DFT results

Calculations on the (110) surface of MgLa2Zn (P4/mmm) (8.0 Å film) with r2SCAN+SOC (remark: doubtful: it includes the strain energy of another functional's geometry) yield a surface energy σ of 0.85 J m-2.